{"compound": "KLaTi2O6", "space_group": "I-42m", "system": "(100) surface, 5.5 Å film", "method": "SevenNet-l3i5 (machine-learned potential)", "surface energy [J/m²]": 0.6}
{"compound": "MnP-type PdGe", "space_group": "Pnma", "system": "(001) surface, 12.7 Å film", "method": "PET-MAD-S 1.6 (machine-learned potential)", "surface energy [J/m²]": 1.2}
{"compound": "Mg2SnZn3S3Se3", "space_group": "P31m", "system": "(10-10) slab, film 6.0 angstroms in thickness", "method": "DFT (r2SCAN)", "remark": "doubtful: it includes the strain energy of another functional's geometry", "surface energy [J/m²]": 0.4}
{"compound": "D019 Mg3Sn", "system": "(0001) slab, film 7.7 angstroms in thickness", "method": "DFT-PBE", "surface energy [J/m²]": 0.5}
{"compound": "ordered Ga0.75Al0.25As0.5P0.5", "space_group": "Cm", "system": "(010) slab, film 3.9 angstroms in thickness", "method": "r2SCAN+D3(BJ)-ATM", "surface energy [J/m²]": 0.8}
{"compound": "alpha-NaFeO2-type KBiS2", "system": "(11-20) slab, film 12.3 angstroms in thickness", "method": "DFT-PBE", "remark": "doubtful: it includes the strain energy of another functional's geometry", "surface energy [J/m²]": 0.3}
{"compound": "ScNbB2", "space_group": "Pmn21", "system": "(100) slab, film 9.5 angstroms in thickness", "method": "DFT (r2SCAN)", "surface energy [J/m²]": 2.6}
{"compound": "MgScGaO4", "space_group": "R3m", "system": "(11-20) slab, film 6.6 angstroms in thickness", "method": "SevenNet-0 (machine-learned potential)", "surface energy [J/m²]": 1.1}
{"compound": "LiMg2Ag", "space_group": "Fm-3m", "system": "(110) slab, film 7.1 angstroms in thickness", "method": "r2SCAN+rVV10", "remark": "doubtful: it includes the strain energy of another functional's geometry", "surface energy [J/m²]": 1.0}
{"compound": "ordered MgS0.25Se0.75", "space_group": "P-6m2", "system": "(11-20) slab, film 8.9 angstroms in thickness", "method": "DFT-PBEsol", "surface energy [J/m²]": 0.5}
{"compound": "ordered AlSb0.5P0.5", "space_group": "R3m", "system": "(11-20) slab, film 6.2 angstroms in thickness", "method": "DFT-PBE", "remark": "doubtful: it includes the strain energy of another functional's geometry", "surface energy [J/m²]": 0.6}
{"compound": "simple cubic Ge", "space_group": "Pm-3m", "system": "(001) slab, film 10.8 angstroms in thickness", "measured": "Ge (Fd-3m): surface energy 1.06 J/m² ({111} implied)", "method": "RPBE", "remark": "doubtful: it includes the strain energy of another functional's geometry", "surface energy [J/m²]": 0.3}
{"compound": "ordered Zr0.5Ti0.5O2", "space_group": "P21212", "system": "(010) slab, film 10.3 angstroms in thickness", "method": "PBE+D2", "remark": "doubtful: it includes the strain energy of another functional's geometry", "surface energy [J/m²]": 1.3}
{"compound": "ZnSiN2", "space_group": "P3m1", "system": "(11-20) slab, film 13.8 angstroms in thickness", "method": "r2SCAN+D3(BJ)", "surface energy [J/m²]": 1.4}
{"compound": "CoAgCu2", "space_group": "P-6m2", "system": "(11-20) slab, film 3.9 angstroms in thickness", "method": "EAM (force field)", "surface energy [J/m²]": 1.5}
{"compound": "fluorite-type Al2Cu", "space_group": "Fm-3m", "system": "(110) slab, film 12.3 angstroms in thickness", "method": "PET-OMat-S (machine-learned potential)", "surface energy [J/m²]": 1.3}
{"compound": "hexagonal WSi2", "space_group": "P6422", "system": "(0001) slab, film 11.1 angstroms in thickness", "method": "rVV10", "remark": "doubtful: it includes the strain energy of another functional's geometry", "surface energy [J/m²]": 2.0}
{"compound": "RhCu", "space_group": "P-6m2", "system": "(11-20) slab, film 4.0 angstroms in thickness", "method": "DFT-PBE", "surface energy [J/m²]": 1.9}
{"compound": "TiNbO4", "space_group": "Cmmm", "system": "(100) slab, film 13.4 angstroms in thickness", "method": "DFT (LDA)", "remark": "doubtful: it includes the strain energy of another functional's geometry", "surface energy [J/m²]": 1.0}
{"compound": "AgGaSeTe", "space_group": "Cc", "system": "(010) slab, film 12.9 angstroms in thickness", "method": "PET-OMAD-S (machine-learned potential)", "surface energy [J/m²]": 0.3}
{"compound": "In2AlGaP4", "space_group": "Cm", "system": "(010) surface, 4.0 Å film", "method": "SevenNet-l3i5 (machine-learned potential)", "surface energy [J/m²]": 0.6}
{"compound": "Mg2AsI", "space_group": "P3m1", "system": "(11-20) surface, 8.2 Å film", "method": "DFT-PBEsol", "surface energy [J/m²]": 0.5}
{"compound": "TiTaSi2", "space_group": "Immm", "system": "(100) slab, film 8.9 angstroms in thickness", "method": "DFT-PBE", "surface energy [J/m²]": 2.0}
{"compound": "HfGeTe4", "space_group": "Cmc21", "system": "(110) slab, film 7.7 angstroms in thickness", "method": "PET-OMAD-S (machine-learned potential)", "surface energy [J/m²]": 0.6}